First-principles data

Compound; Space group; Case; Method; Result
Ta2MoC3; C2/m, No. 12; -; DFT-r2SCAN; calculated VBM–CBM gap 0.00 eV
Ca3Ga2V3O12; Ia-3d, No. 230; -; DFT-r2SCAN; "density ρ 4.25 g/cc; energy relative to competing phases 27 meV/atom; E_coh per atom 5.76 eV atom⁻¹"
Hg2CdTeSeS; Cc; -; DFT-r2SCAN; "density ρ 6.97 g/cc; energy relative to competing phases 47 meV/atom; E_coh per atom 2.00 eV atom⁻¹; DOS at the Fermi level 0.00 per eV per atom"
YSnNbO6; P21/c, No. 14; -; DFT-r2SCAN; "density ρ 5.92 g/cc; E_coh per atom 6.31 eV atom⁻¹"
RbTaO3; Pm-3m, No. 221; -; DFT-r2SCAN; "density ρ 7.96 g/cc; energy relative to competing phases 24 meV/atom; E_coh per atom 6.28 eV atom⁻¹"
Ti2Os3Si; I4/mmm, No. 139; -; DFT-r2SCAN; volume per atom 13.9 Å3/atom
Mg2RuH6; Fm-3m; neutral Ru vacancy; DFT-r2SCAN; vacancy-induced change in total magnetic moment 0.00 μB
TaW2Mo; Immm, No. 71; -; DFT-r2SCAN; B0 280 GPa